Calculated properties

InAlAs2 (space group Pmn21) | GGA-PBE | hole mass (harmonic mean over directions) 0.084 m_e
Se4SnZr (space group I-4), +3% (110) biaxial strain | HSE06@PBE | calculated band gap 1.65 eV
O3-LiNiO2 | GGA-PBEsol | net magnetic moment 0.25 μB per atom
Se3Sn2TaTe3 (space group P3m1) | r2SCAN+rVV10 | density of states within about 0.2 eV of the Fermi level 0.502 states/eV per atom
Mg2O4SnZn (space group I4mm), at a pressure of 6 GPa | GGA-PBEsol | lattice constant a 3.032 Å | lattice constant c 19.16 Å | density 5.596 g/cm³ | mean distance to the nearest neighbour 2.054 Å | shortest distance from Zn to its first shell of neighbours 1.963 Å | longest distance from Zn to its first shell of neighbours 2.152 Å
Ga2S2Te (space group I4_1md), biaxially strained by +3.6% in the (001) plane, cell otherwise fixed | GGA-PBEsol | mean electron effective mass 0.21 electron masses
SnSiTe (space group P4/nmm) | rev-vdW-DF2 | density of states within about 0.2 eV of the Fermi level 0.452 states/eV per atom
GeP, two-dimensional (2D) nanosheet | GGA-PBE | ionization potential 5.60 eV
Ge2ZrSiO6 (space group Pmm2) | GGA-PBE (remark: doubtful: it includes the strain energy of another functional's geometry) | formation energy -2.00 eV per atom
β-quartz GeO2 (space group P6_222) | GGA-PBE | mean electron effective mass 0.38 electron masses
BaGa4SrTe8 (space group C2), +1.5% axial strain in the [001] direction | HSE06@PBE | calculated band gap 0.71 eV
Mn3Sb2Ta3 (space group Pmm2), +2.4% (010) biaxial strain | vdW-DF-cx | net magnetic moment 0.73 μB per atom